wurtzite gallium mononitride, Sn on the Ga site complexed with a vacant Ga site (SnGa–VGa), charge -1, spin 1/2, about C1 symmetry, nucleus: N with 3 Ga at 1.92 to 1.93 Å, with the most spin | PBEsol on HSE06 geometries | ¹⁴N Fermi contact hyperfine constant: 23.4 MHz | b(¹⁴N) in A∥ = a + 2b: 28.3 MHz | CQ(¹⁴N): 2.17 MHz | local spin population from Voronoi analysis: 0.625 electrons